Crystal	Symmetry	System	Functional	Remark	Result
Pt₅Al₂Ge (platinum aluminum germanide)	Pbam	-	DFT-r2SCAN	-	shear elastic modulus 38 GPa; elastic modulus 107 GPa
MgAl₂ZrN₄ (magnesium aluminum zirconium nitride)	R3̄m	-	DFT-r2SCAN	-	calculated density 4.18 g/cm^3; energy relative to competing phases 185 meV atom⁻¹; crystal binding energy relative to isolated atoms 5.65 eV/atom
NbHf₃Si₄As₄	Pmma	(001) facet	the study of adsorption in HSE06 (starting from r²SCAN's structures)	-	adsorption energy E_ads of H at the HSE06 level -0.50 eV; E_ads of OH (HSE06) 0.21 eV; ΔE_ads(H) − ΔE_ads(OH) (HSE06) -0.70 eV
MoTi₈C₆Sb₂	Cm	-	DFT-r2SCAN	-	incompressibility 161 GPa
OsIr₂ intermetallic	P3₁12	(112̄1) facet	r²SCAN+rVV10	-	workfunction 5.52 eV
TaMo₄Ga intermetallic	Cmmm	-	DFT-r2SCAN	-	incompressibility 223 GPa
Sr₂MnTiO₆ (strontium manganese titanium oxide)	Fm3̄m	-	r²SCAN+rVV10	-	E_form -3.13 eV/atom
La₅Tl₂ intermetallic	C2/c	-	a search for other structures (r²SCAN, from learned potentials' guesses)	-	energy of the lowest-lying other polymorph found by crystal structure prediction with respect to the given structure -33 meV atom⁻¹
CsRbAl2Te4	C2/c	-	r²SCAN+rVV10	-	calculated band gap 2.46 eV
BiW₄N₇₁	P1	-	HSE06+D3	-	E_form 0.67 eV/atom
Sn₄CuNi₁₆PTeSe	I4mm	-	DFT-r2SCAN	the magnetic order is undecided	maximum magnetic moment on an individual atom 0.20 μ_B; saturation magnetization 0.01 T; absolute DOS spin polarization at E_F 1 %; energy gain of the FM state over the most stable alternative spin configuration 0.1 meV per magnetic atom
As₂Se₂S	C2/m	-	r²SCAN+D4	-	E_form -0.13 eV/atom